Computed values

With PBE0-D3(BJ) on r2SCAN+rVV10 geometries, we obtain for the reaction Al-N + NH3 → Al-NH2 + H-N of one molecule with one Al-N bond in non-crystalline Al3O3N (at one 1.91 Å bond picked as typical, with the attacked Al bonded to 1 O and 3 N, and the leaving N to 4 Al at angles of 87°, 113° and 114° to the bond) (remark: barely checked against measurements; a learned potential made the glass; other bonds change too; probably about 0.2 eV too low, to judge by coupled cluster on molecules; the search is unsure in glasses with a metal; includes the molecule's move from another atom, where it may react more easily; the attacked bond doesn't fully break) a reaction barrier measured from the molecule's most stable state beside the bond of 1.50 eV.
With HSE06, we obtain for Pt_Zr in monoclinic ZrO2 (charge -3, spin 1/2, about C1 symmetry, nucleus: O with 3 Zr at 2.03 to 2.25 Å, 5.02 Å from the atom with the most spin) (remark: this charge is never the stable one) a ¹⁷O principal hyperfine coupling constant (smallest in magnitude) of -1.29 MHz, a ¹⁷O A-tensor eigenvalue of intermediate magnitude of -1.33 MHz, a ¹⁷O A-tensor eigenvalue of largest magnitude of -4.02 MHz and a core-polarisation term of the isotropic ¹⁷O HFCC of 0.64 MHz.
Calculations on a C atom (in C10H9Co2O4; bonded to 2 C and 2 Co) of reacted dicobalt hexacarbonyl tert-butylacetylene (split into C10H9Co2O4 (on Ir), 2 × CO (on Ir) and H (on Ir)) on Ir(111) (clean surface) (coverage 0.63 per nm²) with r2SCAN on r2SCAN+rVV10 geometries (remark: other products may be lower) yield a Bader effective charge of carbon in the ground state of -0.15 e, a Bader charge on core-ionised C, counting the hole's positive charge of -1.08 e and a core-hole-induced increase in the adsorbate's Bader electron count (overestimates CT) of 0.93.
With HSE06, we obtain for the (Mg_Hf–Sc_Hf) defect complex in ferroelectric orthorhombic HfO2 (charge 0, spin 1/2, about C1 symmetry, nucleus: O with 3 Hf at 2.05 to 2.26 Å, 2.48 Å from the atom with the most spin) (remark: a lower, rearranged state exists; the electron may be partly the host's own) a ¹⁷O hyperfine coupling (Axx + Ayy + Azz)/3 of -24.1 MHz, a ¹⁷O anisotropic HFCC A_aniso (A∥ = A_iso + 2A_aniso) of -21.9 MHz, a spin density integrated over the atom's Voronoi cell of 0.127 electrons, a site-projected net spin of s character (PAW sphere) of 0.004 electrons and a PAW-sphere p spin population of the atom of 0.114 electrons.
Calculations on Hg_Si in 4H-SiC (4H polytype, charge -1, spin 1/2, on the hexagonal site of Si, about C1 symmetry, nucleus: Si with 4 C at 1.84 to 1.90 Å, 1.84 Å from the atom with the most spin, mean of 2 alike) with PBEsol on HSE06 geometries (remark: the isotropic part lacks core polarization) yield a ²⁹Si a_iso of 12.8 MHz and a ²⁹Si anisotropic hyperfine parameter b (with A∥ = a + 2b) of -0.01 MHz.
With ωB97M-V/SMD//B3LYP-D4, we obtain for aqueous HCl etching of the Ge-O bond in a Ge(GeH3)3-OGeH3 cluster modelling native germanium oxide (3 further explicit waters, etchant at 1 mol/L, its parts already together, associative path) (remark: this method missed its lab check; no saddle was found, so a constrained structure stands in for it) a free energy of the Ge–Cl bond-forming transition state TS1 relative to the isolated reactants at 25 °C of 22.8 kJ/mol and a ΔG‡(TS2) with respect to the separated reactants for Ge–O bond scission at 25 °C of -13.4 kJ/mol.
With LAK with a full core hole on r2SCAN geometries, we obtain for an O atom (neighbours Ga at 1.90 Å (which has 4 O), Zn at 1.95 Å (4 O), In at 2.18 Å (5 O), In at 2.36 Å (6 O); 2.63 Å from the defect) at an O vacancy (charge 0; the missing O was bonded to 1 In, 1 Ga and 2 Zn; nearest metals Ga at 1.5 Å, Zn at 1.5 Å, In at 2.2 Å, Zn at 2.5 Å and Zn at 3.6 Å) in amorphous InGaZnO4 (cooled at 3 K/ps) (remark: such values missed their lab check; a learned potential made the glass) a shift in the O K-edge absorption threshold with respect to the same atom without the defect of -0.33 eV and an O K-edge XAS spectral centroid relative to that of the same atom in the absence of the defect of -0.17 eV.
Calculations on an O atom (bonded to 2 In and 2 Ga; 2.86 Å from the defect) at an O vacancy holding two H (charge 0; as two H on metals; the missing O was bonded to 1 In and 2 Ga; nearest metals Ga at 1.8 Å, In at 2.2 Å, Ga at 2.4 Å, Ga at 3.4 Å and Ga at 3.8 Å) in amorphous In-Ga-Zn oxide (In:Ga:Zn = 2:3:1) with r2SCAN (remark: such values missed their lab check; a learned potential made the glass) yield a C_Q(¹⁷O) of -3.53 MHz and a ηQ of 0.85.